* monoclinic CaV₅O₇ (P2₁/c, monoclinic): r²SCAN+U stiffness matrix element C11 259 GPa, stiffness matrix element C12 149 GPa, stiffness matrix element C13 127 GPa, stiffness matrix element C22 243 GPa, stiffness matrix element C23 122 GPa, stiffness matrix element C33 322 GPa
* triclinic SnSO₄ (P1̄, triclinic): r²SCAN+rVV10 stiffness matrix element C24 4.2 GPa, stiffness matrix element C25 -2.1 GPa, stiffness matrix element C26 -25.2 GPa, stiffness matrix element C34 -6.1 GPa, stiffness matrix element C35 -3.5 GPa, stiffness matrix element C36 1.4 GPa
* rhombohedral CaY₂MgAu₄ (R3̄m, rhombohedral): r2SCAN stiffness matrix element C11 121 GPa, stiffness matrix element C12 65.5 GPa, stiffness matrix element C13 60.7 GPa, stiffness matrix element C33 125 GPa, stiffness matrix element C44 15.9 GPa, stiffness matrix element C14 3.5 GPa
* cubic HfCu₄Al (F4̄3m, cubic): r2SCAN stiffness matrix element C11 201 GPa, stiffness matrix element C12 132 GPa, stiffness matrix element C44 81.7 GPa
* Sn6AsSe3S2 (C2/m): r²SCAN+rVV10 stiffness matrix element C44 41.0 GPa, stiffness matrix element C55 41.8 GPa, stiffness matrix element C66 29.2 GPa, stiffness matrix element C15 -18.7 GPa, stiffness matrix element C25 17.4 GPa, stiffness matrix element C35 -1.0 GPa
* monoclinic SrCaCuO₃ (C2/m, monoclinic): r2SCAN stiffness matrix element C11 229 GPa, stiffness matrix element C12 99.6 GPa, stiffness matrix element C13 62.1 GPa, stiffness matrix element C22 240 GPa, stiffness matrix element C23 50.4 GPa, stiffness matrix element C33 176 GPa
* orthorhombic LuFe₄Ge₂ (Pnnm, orthorhombic): r2SCAN stiffness matrix element C11 163 GPa, stiffness matrix element C12 87.3 GPa, stiffness matrix element C13 111 GPa, stiffness matrix element C22 199 GPa, stiffness matrix element C23 68.2 GPa, stiffness matrix element C33 252 GPa
* monoclinic Ag₂InTe₃ (Cc, monoclinic): r²SCAN+rVV10 stiffness matrix element C46 -2.6 GPa
* Bi2Pd3RhO8 (P-1): r2SCAN stiffness matrix element C11 160 GPa, stiffness matrix element C12 86.6 GPa, stiffness matrix element C13 63.4 GPa, stiffness matrix element C22 254 GPa, stiffness matrix element C23 91.1 GPa, stiffness matrix element C33 193 GPa
* trigonal YScAu₂Si₂ (P3m1, trigonal): r2SCAN stiffness matrix element C11 220 GPa, stiffness matrix element C12 100 GPa, stiffness matrix element C13 77.6 GPa, stiffness matrix element C33 123 GPa, stiffness matrix element C44 64.9 GPa, stiffness matrix element C14 3.8 GPa
* orthorhombic Ti₅Sb (Cmmm, orthorhombic): r2SCAN stiffness matrix element C11 137 GPa, stiffness matrix element C12 74.9 GPa, stiffness matrix element C13 112 GPa, stiffness matrix element C22 185 GPa, stiffness matrix element C23 73.9 GPa, stiffness matrix element C33 148 GPa
* CaAgTeF (P4/nmm): r2SCAN stiffness matrix element C11 101 GPa, stiffness matrix element C12 36.9 GPa, stiffness matrix element C13 42.6 GPa, stiffness matrix element C33 79.2 GPa, stiffness matrix element C44 27.7 GPa, stiffness matrix element C66 24.0 GPa